Simulation summary

| crystal | system | theory | remark | vertical 2D polarization (up is positive) [pC/m] | electric potential of the vacuum above relative to the vacuum below [V] |
|---|---|---|---|---|---|
| In2O3 analogue of monolayer α-In2Se3 | optimized from a polar initial structure, lower metal tetrahedrally and upper metal octahedrally coordinated | HSE06 on r²SCAN+rVV10 geometries | not checked against measurements; the polar form has no barrier to reversal; another form is lower than the polar one | -24.58 | -2.776 |